Compound  Case  Functional  Remark  ΔG(lower → upper point) at T = 25 °C using the barrier-determining pair from ωB97M-V [kJ/mol]
cleavage of SiH(NH2)2-H at its Si-H bond by the HF2⁻ anion in water, a cluster model of hydrogen-rich nitride or polysilazane  3 further explicit waters, etchant at 1 mol/L, associative path  B3LYP-D4/C-PCM  this method missed its lab check; probably overstates the barrier, as another protonated group would leave first  96.2
aqueous cleavage of the Si-H bond of Si-H on the dimer of a nine-atom cage cut from Si(100) and capped with H (a cluster model of silicon) by F⁻ with NH4⁺  3 further explicit waters, etchant at 1 mol/L, its parts already together, associative path  B3LYP-D4/C-PCM  this method missed its lab check  140.4
oxidation of the Ge-H bond of GeH3-H by H2O2 in aqueous NH3  3 further explicit waters, etchant at 1 mol/L, its parts already together, one-step oxidation  B3LYP-D4/C-PCM  this method missed its lab check; B3LYP-D4 and ωB97M-V disagree, so the saddle may be misplaced; ωB97M-V's barriers for Ge and SiGe are far above those from measured etch rates  124.7
breaking of the Y-O bond in a cluster model of Y2O3, YF2(H2O)-OY(OH)2(H2O), on reaction with HF2⁻ in the aqueous phase  3 further explicit waters, etchant at 1 mol/L, a path on which the metal first binds the new group  B3LYP-D4/C-PCM  this method missed its lab check; another path, with a much lower barrier, may be taken instead; the metal has fewer neighbors than in many solids, so may react far more easily than its film; the metal may hold too few waters; ωB97M-V's barriers on metals are below measured ones; forms with a further bridge, which can be much lower, were left out  34.0
aqueous Si–N bond cleavage in Si(NHSiH3)2(NH2)-NHSiH3 (Si3N4 cluster model) by H2O with the assistance of H3PO4  3 further explicit waters, etchant at 1 mol/L, associative path  B3LYP-D4/C-PCM  this method missed its lab check; another of the molecules may react from a side branch more easily; ωB97M-V's Si-N barriers are far below those from measured etch rates  45.4
aqueous cleavage of the Ga-N bond of Ga(OH)F(H2O)-NHGa(OH)2(H2O) (a cluster model of GaN) by H2O2 (keeping its O-O bond)  3 further explicit waters, etchant at 1 mol/L, a path on which the metal first binds the new group  B3LYP-D4/C-PCM  this method missed its lab check; the metal has fewer neighbors than in many solids, so may react far more easily than its film; the metal may hold too few waters; ωB97M-V's barriers on metals are below measured ones; forms with a further bridge, which can be much lower, were left out  74.7
breaking of the Zn-Se bond in a cluster model of ZnSe, Zn(OH)(H2O)2-SeH, on reaction with OH⁻ in the aqueous phase  3 further explicit waters, etchant at 1 mol/L, hydrolysis  B3LYP-D4/C-PCM  this method missed its lab check; the metal has fewer neighbors than in many solids, so may react far more easily than its film; the metal may hold too few waters; ωB97M-V's barriers on metals are below measured ones  48.8
rupture of the Si–O linkage of Si(OSiH3)(OH)F-OSiH3 (a molecular model of SiO2) on attack by HF together with H3PO4 in water  3 further explicit waters, etchant at 1 mol/L, its parts already together, associative path  B3LYP-D4/C-PCM  this method missed its lab check  43.5
the aqueous cleavage of the Si-O bond of Si(OH)3-OPO(OH)2 (a cluster model of phosphosilicate glass) by water (helped by H3PO4)  3 further explicit waters, etchant at 1 mol/L, associative path  B3LYP-D4/C-PCM  this method missed its lab check  64.8
aqueous cleavage of the Si-C bond of Si(OH)-CH2 at a corner of the cage Si4(CH2)6, whose other corners bear H (a cluster model of SiC) by water  3 further explicit waters, in pure water, dissociative path  B3LYP-D4/C-PCM  this method missed its lab check  199.1
aqueous oxidation of the Ge-Ge bond of GeH-Ge at a corner of a ten-atom cage cut from germanium and capped with H, as on a (111) face (a cluster model of germanium) by HO2⁻  3 further explicit waters, etchant at 1 mol/L, multistep oxidation  B3LYP-D4/C-PCM  this method missed its lab check; ωB97M-V's barriers for Ge and SiGe are far above those from measured etch rates  120.7
aqueous cleavage of the Ge-O bond of Ge(GeH3)3-OGeH3 (a cluster model of germanium's native oxide) by H2O2 (keeping its O-O bond)  3 further explicit waters, etchant at 1 mol/L, direct path with no adduct  B3LYP-D4/C-PCM  this method missed its lab check; rough, as its top isn't a saddle  96.1